formula & system & functional & length of the new Ge-O bond in the product [Å] & length of the new Ge-H bond in the product [Å] \\
\hline
Ge(110) with a single hydrogen atom chemisorbed on each first-layer germanium atom & etch step (*Ge)(*GeH)2Ge(OH) + H2O(g) → (*GeH)2Ge(OH)2 + *GeH (H2O breaking the Ge-Ge back bond), 1.36 nm² cell & r²SCAN+rVV10 & 1.79 & 1.54 \\